Task: estimate the DFT-PBEsol result for a Ta5Pt(100) slab (#12) (thickness t = 9.6 Å) (remark: doubtful: the cells may differ in a second way, such as a distortion that only some of them made, so their differences needn't come from the stated change).
Answer: density of states within about 0.2 eV of the Fermi level 1.194 states/eV per atom

Task: estimate the DFT-r2SCAN result for an IrAgGe2(100) slab (#31) (thickness t = 5.5 Å).
Answer: density of states within about 0.2 eV of the Fermi level 0.475 states/eV per atom

Q: What does DFT (LDA) give for an YRhIn(10-10) slab (#189) (thickness t = 19.2 Å)?
A: The density of states within about 0.2 eV of the Fermi level is 0.636 states/eV per atom.

Q: What does DFT-PBEsol give for the (110) surface of Hf2ZrTaSi2 (Fmm2) (4.5 Å film)?
A: The density of states within about 0.2 eV of the Fermi level is 0.928 states/eV per atom.

Q: What does DFT-PBEsol give for the (100) surface of MoAlSb (I4mm) (3.4 Å film)?
A: The density of states within about 0.2 eV of the Fermi level is 0.774 states/eV per atom.

Q: What does DFT-r2SCAN give for a L12 TiPd3(311) slab (#221) (thickness t = 5.8 Å)?
A: The density of states within about 0.2 eV of the Fermi level is 0.553 states/eV per atom.

Task: estimate the GAM result for Y2PTe (#166).
Answer: density of states within about 0.2 eV of the Fermi level 0.382 states/eV per atom and mean Fermi velocity 5.689 10⁵ m/s

Task: estimate the mTASK result for a CeNiSb2(100) slab (#129) (thickness t = 13.0 Å).
Answer: density of states within about 0.2 eV of the Fermi level 1.121 states/eV per atom

Q: What does HSE12 give for a TiPd4Al3(11-20) slab (#166) (thickness t = 8.7 Å)?
A: The density of states within about 0.2 eV of the Fermi level is 0.302 states/eV per atom.

Task: estimate the SG4 result for the (100) surface of LaNb2Al4 (I4/mmm) (14.0 Å film).
Answer: density of states within about 0.2 eV of the Fermi level 0.732 states/eV per atom

Q: What does optPBE-vdW give for a Zr6CuAs2(10-10) slab (#189) (thickness t = 12.8 Å)?
A: The density of states within about 0.2 eV of the Fermi level is 1.046 states/eV per atom.

Q: What does DFT-HSE06 give for a FePd3Cu(110) slab (#63) (thickness t = 7.6 Å)?
A: The density of states within about 0.2 eV of the Fermi level is 0.280 states/eV per atom and the largest spin moment on one atom is 3.796 μB.

Q: What does DFT-PBEsol give for a Sc3Cu4Si2(10-10) slab (#189) (thickness t = 16.4 Å)?
A: The density of states within about 0.2 eV of the Fermi level is 0.587 states/eV per atom.

Q: What does r2SCAN+SOC give for BaIrPdIn2 (#129)?
A: The density of states within about 0.2 eV of the Fermi level is 0.551 states/eV per atom.

Task: estimate the DFT (LDA) result for MoRu3Al2 (P4/mmm).
Answer: density of states within about 0.2 eV of the Fermi level 0.648 states/eV per atom

Task: estimate the optB88-vdW result for a (10-10) surface slab of MgSc2B6 (thickness ≈ 14 Å, indexed as {11-20} in the underlying hexagonal cell).
Answer: density of states within about 0.2 eV of the Fermi level 0.229 states/eV per atom

Q: What does DFT-HSE06 give for a NbAu2Zn3(101) slab (#123) (thickness t = 8.3 Å) (remark: doubtful)?
A: The density of states within about 0.2 eV of the Fermi level is 0.420 states/eV per atom.

Task: estimate the r2SCAN+rVV10 result for Ta2Ti3C5 (#71).
Answer: density of states within about 0.2 eV of the Fermi level 0.268 states/eV per atom

Task: estimate the DFT-HSE06 result for a MnPt6Zn5(010) slab (#65) (thickness t = 18.1 Å) (remark: not the ground state).
Answer: density of states within about 0.2 eV of the Fermi level 0.209 states/eV per atom, spin polarisation near the Fermi level -8.46 % and largest spin moment on one atom 4.314 μB

Task: estimate the HISS result for the (001) surface of RuRh2 (I4/mmm) (11.3 Å film).
Answer: density of states within about 0.2 eV of the Fermi level 0.704 states/eV per atom

Task: estimate the DFT-PBEsol result for the (110) surface of In3Se4 (C2/m) (3.8 Å film) (remark: doubtful: a missing or small moment may come from starting with too little spin, or none).
Answer: density of states within about 0.2 eV of the Fermi level 0.794 states/eV per atom

Q: What does DFT-r2SCAN give for an Y6Rh5Pd(010) slab (#65) (thickness t = 7.2 Å) (remark: doubtful)?
A: The density of states within about 0.2 eV of the Fermi level is 0.515 states/eV per atom.

Task: estimate the rMS-RPBEl result for a MgHf2Ni2(100) slab (#127) (thickness t = 14.4 Å).
Answer: density of states within about 0.2 eV of the Fermi level 0.754 states/eV per atom

Q: What does BLYP give for MgPd2Ag6 (C2/m)?
A: The density of states within about 0.2 eV of the Fermi level is 0.273 states/eV per atom.